Computed values

MgCuSTe (Cc)
functional: GGA-PBEsol
mean distance from Cu to its 2 nearest neighbours: 2.207 Å
mean distance from Mg to its 2 nearest neighbours: 2.438 Å